First-principles data

At the LDA level, Zr2PSeS (P2/m, No. 10) (remark: doubtful: it includes the strain energy of another functional's geometry) shows an energy of mixing from Zr2PS2 and Zr2PSe2 in the R-3m structure of 0.437 meV/atom.